Simulation summary

According to r2SCAN+rVV10, Al5 Sb3 Te3 (Pmm2, No. 25) has a magnetization M of 0.0 μB/atom. At the r2SCAN meta-GGA level, Be1 Ir1 Ta1 (Pnma, No. 62) shows a magnetization M of 0.0 μB/atom. According to r2SCAN meta-GGA, NdNiC2 (Amm2) (remark: 4f moments left out) has a magnetization M of 0.0 μB/atom. At the r2SCAN+rVV10 level, Sn3 Sr1 Te4 (R-3m, No. 166) shows a magnetization M of 0.0 μB/atom. At the r2SCAN meta-GGA level, antiperovskite La3AlN (Pm-3m) shows a magnetization M of 0.0 μB/atom. According to r2SCAN meta-GGA, Sc1 Zr1 (P-6m2, No. 187) has a magnetization M of 0.1 μB/atom. At the r2SCAN meta-GGA level, Ga1 Mn1 Si1 (I4/mmm, No. 139) shows a magnetization M of 0.0 μB/atom. At the r2SCAN meta-GGA level, Fe3 Ga16 Sc4 (P4/mmm, No. 123) shows a magnetization M of 0.0 μB/atom. At the r2SCAN+rVV10 level, Cd1 Cl4 Na2 (Pbam, No. 55) shows a magnetization M of 0.0 μB/atom. At the r2SCAN meta-GGA level, O6 Sb1 Sc1 Sr2 (P2_1/c, No. 14) shows a magnetization M of 0.0 μB/atom. According to r2SCAN meta-GGA, Al1 Au2 Ti1 (Pmmn, No. 59) has a magnetization M of 0.0 μB/atom. At the r2SCAN meta-GGA level, In1 Rh3 Tm2 (P-3m1, No. 164) (remark: 4f moments left out) shows a magnetization M of 0.0 μB/atom. At the r2SCAN+rVV10 level, K2Ca3Br8 (C2/m) shows a magnetization M of 0.0 μB/atom. At the r2SCAN meta-GGA level, ZnInGaO4 (indium gallium zinc oxide) (R3m, No. 160) shows a magnetization M of 0.0 μB/atom. At the r2SCAN meta-GGA level, Cu4 Rb1 S3 (P4/mmm, No. 123) shows a magnetization M of 0.0 μB/atom. According to r2SCAN meta-GGA, Ni4ZnAl3 (Pmmm) has a magnetization M of 0.0 μB/atom. According to r2SCAN meta-GGA, Hf1 N4 Ti5 (C2/m, No. 12) has a magnetization M of 0.0 μB/atom. According to HSEsol, monoclinic gallium sesquisulfide has a magnetization M of 0.0 μB/atom. At the r2SCAN+rVV10 level, rock salt yttrium bismuthide (Fm-3m, No. 225) shows a magnetization M of 0.0 μB/atom. According to r2SCAN meta-GGA, Al2 Fe3 Ga1 (Pmmm, No. 47) has a magnetization M of 0.0 μB/atom. At the r2SCAN+U level, double perovskite Ba2NiMoO6 shows a magnetization M of 0.0 μB/atom. According to optB86b-vdW, Bi2 Se6 Sn3 (Pnma, No. 62) has a magnetization M of 0.0 μB/atom. According to r2SCAN+rVV10, ZrS3 (zirconium trisulfide) (P2_1/m, No. 11) has a magnetization M of 0.0 μB/atom. At the r2SCAN+rVV10 level, Ba2HOI (P3m1) shows a magnetization M of 0.0 μB/atom.